Computed values

α-quartz SiO2(10-10) with 7.6 × 10¹⁴ vicinal silanols cm⁻², etch step (*O)Si(OH)3 + H2O(g) → *OH + Si(OH)4(g) (H2O breaking the last Si-O back bond, with a neighbouring group of the surface as the proton's relay; once the site has reacted with 2 H2O), lateral cell size: 1.31 nm² | HSE06-D3(BJ)//r2SCAN+rVV10 | lowest unoccupied level of the slab (after the step, with any gaseous product gone, relative to vacuum) -2.05 eV